Calculated properties

Compound & Space group & System & Functional & Remark & Result \\
\hline
Sn$_{3}$Ge & I$\bar{4}$2d & - & MACE-MPA-0 (machine-learned potential) & - & formation energy 0.08 eV per atom \\
La$_{2}$Sb & I4/mmm & (100) slab, 4.7 Å slab & DFT (PBE) & - & surface energy 0.78 J/m² \\
Ti$_{2}$AlGaO$_{6}$ & R3 & - & SCAN & - & magnetic moment 0.20 μB per atom \\
InGa3Se2S2 & P3m1 & Pb substituting for Ga (next to 1 In and 3 Se), 1 in 12 & HSEsol & - & calculated gap between filled and empty levels 0.000 eV \\
lanthanum yttrium oxide & P2$_{1}$/m & neutral La monovacancy, 30-atom cell, chemical potentials of the pure elements & SevenNet-0 (machine-learned potential) & - & formation energy 11.42 eV \\
In$_{3}$GaAl$_{2}$Sb$_{6}$ & P$\bar{4}$m2 & Sn substitutional on In (site 1 of 2), 1/6 substitution & PET-MAD-S 1.6 (machine-learned potential) & - & substitution energy 0.62 eV \\
ZrTiSe4 & P2/m & neutral Ti interstitial, 24-atom cell, from the pure elements & PET-OMat-S (machine-learned potential) & doubtful: it includes the strain energy of another functional's geometry & formation energy -1.69 eV \\
HfTaCr$_{4}$N$_{6}$ & P3m1 & neutral Hf-on-Ta antisite, 48-atom cell, chemical potentials of the pure elements & r2SCAN meta-GGA & not the ground state; doubtful: it includes the strain energy of another functional's geometry & formation energy -0.78 eV \\